According to r2SCAN, an In atom (with a share of the trapped electrons; neighbours O at 2.15, 2.19, 2.22 and 2.33 Å; nearest metal Ga at 2.68 Å; 4.92 Å from the defect) at an O vacancy holding one H (charge -1; as H on metal; the missing O was bonded to 1 In, 2 Ga and 1 Zn; nearest metals Zn at 1.9 Å, Ga at 1.9 Å, In at 2.5 Å, Ga at 2.9 Å and Ga at 3.1 Å) in amorphous InGaZnO4 (remark: not checked against measurements; a learned potential made the glass; it may ionize in a larger cell; metals trap two of the electrons, and in HSE06 such forms are almost never as stable as charge +1; includes a lasting rearrangement of the glass; without the cell's charged background, about 0.2 eV higher per unit of positive charge; with the core hole its sign may differ) has an initial-state In 1s core-level shift (CLS) from the mean In binding energy in the defect-free film of 0.06 eV and an initial-state contribution to the In 1s binding energy shift, referenced to the same atom with no defect present of -0.08 eV.
At the r²SCAN+rVV10 level, the band of the O-H stretch of hydrogen-bonded OH bonded to two La (one mode per cell) at the reacting site before the step O-H* + MoO2Cl2 → O-MoO2Cl* + HCl on hydroxylated hexagonal La2O3(0001), with 10.0 OH per nm² (1.2 nm² cell) (remark: not checked against measurements; one of several forms of this termination) shows an IR intensity per cell with the field normal to the surface of 5.1 km/mol.
At the transition-state theory with Eckart tunneling on PBE0-D3(BJ)//ωB97X-D3(BJ) level, the protolytic elimination of HCl from RuCl₂(CO)₃ + N₂H₄ to form Ru(NH₂NH)Cl(CO)₃ in the gas phase (remark: the same calculation in ωB97M-V missed its lab check on rates; overstated, as the saddle lies below the reactants; the pair may be trapped as a complex) shows a log10 of the high-pressure-limit rate constant (cm³ molecule⁻¹ s⁻¹) at 100 °C of -10.6, a log10 of the high-pressure-limit rate constant (cm³ molecule⁻¹ s⁻¹) at 200 °C of -11.4, a log10 of the high-pressure-limit rate constant (cm³ molecule⁻¹ s⁻¹) at 300 °C of -12.0 and a log10 of the high-pressure-limit rate constant (cm³ molecule⁻¹ s⁻¹) at 400 °C of -12.4.
According to rev-vdW-DF2, the band of the Mo-O stretch of O bonded to Ga and Mo (mixed with the Ga-O stretch of O bonded to Ga and Mo; one mode per cell) at the reacting site after the step O-H* + MoO2Cl2 → O-MoO2Cl* + HCl on GaAs(110) with OH and H coadsorbed one per site on all first-layer Ga and As atoms respectively (supercell cross-section 1.4 nm²) (remark: the product may have lower forms) has a bond length averaged over the stretching bonds of 1.808 angstrom.
At the RPBE//r²SCAN+rVV10 level, the ligand transfer O* + COF2 → O-COF* + F*, which hands F to a top Y atom (originally bonded to 5 O) on adsorbate-free Y₂O₃(111) (bixbyite) (1.94 nm^2 surface supercell) (remark: not checked against measurements) shows an initial-state adsorption energy E_ads (negative values indicate binding) of -1.16 eV and a reaction energy with the separated reactants as the zero of energy of -1.88 eV.
At the HSE06 level, Sc on Hf's site next to Sn on Hf's site in monoclinic HfO2 in P21/c (charge 0, spin 1/2, about C1 symmetry, nucleus: Hf with 7 O at 2.04 to 2.23 Å, 2.23 Å from the atom with the most spin) (remark: the isotropic part lacks core polarization) shows a ¹⁷⁷Hf Fermi contact hyperfine interaction of -14.5 MHz and a dipolar ¹⁷⁷Hf hyperfine coupling constant T (A∥ = a_iso + 2T) of -0.68 MHz.
According to r²SCAN+rVV10, the band of the in-plane vibration of H bonded to three Ru (the higher in wavenumber of 2 such; 2 modes per cell) at the reacting site after the step H2 → H* + H* (H2 dissociates at a bond to H) on Ru(0001), with a quarter layer of O in hcp hollows (2×2) (1.0 nm² cell) (remark: such values missed their lab check in r2SCAN+rVV10; the product may have lower forms) has an intensity-weighted band center in the harmonic approximation of 815 cm^-1 and a harmonic vibrational frequency upon H-to-D isotopic substitution of 577 cm^-1.
At the LAK on r²SCAN geometries level, a Zn atom (neighbours O at 1.91, 1.94, 1.98 and 2.02 Å; nearest metal Zn at 2.94 Å; 4.19 Å from the defect) at an O vacancy (charge +1; the missing O was bonded to 2 Ga and 2 Zn; nearest metals Zn at 1.8 Å, Zn at 1.8 Å, Ga at 2.1 Å, Ga at 2.4 Å and Ga at 3.5 Å) in amorphous gallium zinc oxide with an atomic Ga:Zn ratio of 2:1 (remark: a learned potential made the glass; this form is never the stable one in HSE06) shows an integrated s spin density within the atom's PAW sphere of 0.006 electrons, an atomic p spin population (PAW sphere) of 0.004 electrons and an atomic d spin population ρd within the PAW radius of 0.001 electrons.
At the RPBE//rev-vdW-DF2 level, HCOOH on Ir(111) with 1.9 hfac nm⁻² preadsorbed (1.61 nm² cell, hfac: hexafluoroacetylacetonate) (remark: the same calculation in rev-vdW-DF2 missed its lab check on clean surfaces) shows an Ead (negative = bound) of 0.12 eV.
At the optB88-vdW//rev-vdW-DF2 level, the reaction Sc(N(CH3)2)2* → Sc(N(CH3)2)* + N(CH3)2* on Sc/Si-terminated ScSi(010) (axes c < a < b) (remark: this method puts whole depositions too far uphill) shows a ΔE_rxn (species adsorbed separately) of 0.93 eV.
According to r²SCAN+rVV10, the polar orthorhombic Pca21 phase of HfO₂ codoped with nitrogen on 3.12% and fluorine on 3.12% of the anion sites (mechanically free Hf₃₂O₆₀N₂F₂ cell, single-domain switching, spacer layers turning polar and polar layers nonpolar) (remark: this method missed its lab check; another path to the same state is lower; real films switch at far lower fields) has an intrinsic Ec from the steepest slope of the path (forward) of 17.7 MV/cm and a backward-switching intrinsic Ec, from the steepest gradient of the energy–polarization path of 10.7 MV/cm.
According to PBEsol on HSE06 geometries, the Ir_Ti defect in rutile titanium dioxide in P4₂/mnm (charge +1, spin 1, about D2h symmetry, nucleus: O with 3 Ti at 1.88 to 1.99 Å, 5.39 Å from the atom with the most spin, mean of 4 alike) has an isotropic ¹⁷O hyperfine constant A_iso of -0.19 MHz, an axial component of the ¹⁷O hyperfine tensor, (A∥ − A_iso)/2 of -0.47 MHz and a ∫(ρ↑ − ρ↓) dV over the atom's Voronoi cell of 0.006 electrons.
At the optB88-vdW//rev-vdW-DF2 level, the reaction Ti(N(CH3)2)2Cl2* → Ti(N(CH3)2)2Cl* + Cl* on Al-terminated Al3Ti(110) precovered with 8.6 C per nm² (1.4 nm² cell) (remark: the same calculation in rev-vdW-DF2 missed its lab check on clean surfaces' barriers; the layer has a lower arrangement that the search missed; the barrier may be too high, as the path starts above the reactants' lowest state; the surface itself rearranges; counts from the reactant's rearranged layer; may include a further rebuilding of the surface; the barrier may be too low, as DFT didn't follow the whole path) shows a transition-state energy relative to the gas-phase reactant of -3.15 eV and an ETS(covered) − ETS(clean), both relative to the gas phase of -1.43 eV.
At the transition-state theory on HSE06-D3(BJ)//r²SCAN+rVV10 level, the reaction C2H5* + H* → C2H6(g) (recombinative desorption) at two top atoms that face each other across a trough (In-C2H5 and N-H) on otherwise unpassivated InN(101̄0) surface (periodic surface cell, 1.61 nm²) (remark: r2SCAN+rVV10 missed its lab check on barriers) shows a log10 k (s⁻¹) for barrier crossing from the initial state of the path, 400 °C of 1.1, a log10 k (s⁻¹) for barrier crossing from the initial state of the path, 550 °C of 3.2 and a log10 k (s⁻¹) for barrier crossing from the initial state of the path, 700 °C of 4.7.
According to one-shot HSE06 on r²SCAN+rVV10 orbitals and geometries, a freestanding Hf₀.₅Zr₀.₅O₂ membrane with (100) faces and 8 cation layers, derived from the tetragonal P42/nmc polymorph (indices based on a 3.6 × 3.6 × 5.2 Å unit cell, layered Hf/Zr ordering, 3 adsorbed H₂O per face, 37 Å² surface cell) (remark: not checked against measurements; the bare film is only metastable; it may have no barrier to the lower form; some molecules are loosely bound and turn easily; sensitive to the arrangement of H; only metastable) has a ΔIP vs. bare film (bulk VBM reference, mean of both surfaces) of -0.59 eV.
According to ωB97M-V//ωB97X-D3(BJ), NiHCl + SiH₄ → NiH₂ + SiH₃Cl (gas-phase ligand exchange) (remark: not checked against measurements; a ground state's spin is unsure) has an enthalpy change of the reaction at 298 K of 60.5 kJ/mol, a Gibbs free energy of reaction at 100 °C and 1 bar of 59.8 kJ/mol, a Gibbs free energy of reaction at 200 °C and 1 bar of 59.6 kJ/mol, a Gibbs free energy of reaction at 300 °C and 1 bar of 59.3 kJ/mol and a Gibbs free energy of reaction at 400 °C and 1 bar of 59.0 kJ/mol.